Simulation summary

- UReB3 in P63/mmc, La substituting for U, 1 in 6: HSE06 electronic DOS in a window of about ±0.4 eV centered on the Fermi energy 0.242 states/eV per atom
- AuPd6Zn in #123, V(Pd)⁰ defect (next to 2 Au, 8 Pd and 2 Zn), supercell size: 32 atoms: r2SCAN electronic DOS in a window of about ±0.4 eV centered on the Fermi energy 0.871 states/eV per atom
- Al3NiPtRh in #139: r²SCAN+rVV10 electronic DOS in a window of about ±0.4 eV centered on the Fermi energy 0.362 states/eV per atom
- O6Rh2Sr in #162, Sr(i)⁰ defect, supercell size: 27 atoms: HSE06 electronic DOS in a window of about ±0.4 eV centered on the Fermi energy 0.083 states/eV per atom, spin polarization P close to the Fermi level -98.93 %, total spin moment ms of the cell 10 Bohr magnetons, maximum atom-resolved spin moment 0.884 Bohr magnetons